Simulation summary

According to r2SCAN, F4Fr2Yb in I4/mmm has an ε″ (interband, 0.5 eV) of 0.15, an ε″ (interband, 0.75 eV) of 0.13, an ε″ (interband, 1 eV) of 0.22, an ε″ (interband, 1.25 eV) of 0.30, an ε″ (interband, 1.5 eV) of 0.51 and an ε″ (interband, 2 eV) of 0.26.